* CsICl$_{2}$ (space group Pa$\bar{3}$): Slack's formula on r²SCAN+rVV10's elastic constants lattice thermal conductivity at 300 K by Slack's formula 0.0 W/(m K)
* RbCuSb2Te4 (space group Cmcm): Slack's formula on r²SCAN's elastic constants lattice thermal conductivity at 300 K by Slack's formula 0.6 W/(m K)
* FeCrB$_{2}$O$_{6}$ (space group R$\bar{3}$): Slack's formula on r²SCAN+U's elastic constants lattice thermal conductivity at 300 K by Slack's formula 23.4 W/(m K)
* Zr$_{3}$O$_{4}$S$_{2}$ (space group I4/mmm): Slack's formula on r²SCAN's elastic constants lattice thermal conductivity at 300 K by Slack's formula 20.4 W/(m K)
* MnCa$_{3}$Li$_{5}$N$_{6}$ (space group P31m): Slack's formula on r²SCAN's elastic constants lattice thermal conductivity at 300 K by Slack's formula 10.5 W/(m K)
* stannite ZnCu$_{2}$GeS$_{4}$ (space group I$\bar{4}$2m): Slack's formula on r²SCAN's elastic constants lattice thermal conductivity at 300 K by Slack's formula 4.8 W/(m K)
* PbHgCs$_{2}$ (space group Cmcm): Slack's formula on r²SCAN+rVV10's elastic constants lattice thermal conductivity at 300 K by Slack's formula 0.1 W/(m K)
* Al$_{3}$AsO$_{6}$ (space group R$\bar{3}$): Slack's formula on r²SCAN+rVV10's elastic constants lattice thermal conductivity at 300 K by Slack's formula 2.9 W/(m K)
* CaV(BO3)2 (space group P-1): Slack's formula on r²SCAN's elastic constants lattice thermal conductivity at 300 K by Slack's formula 7.1 W/(m K)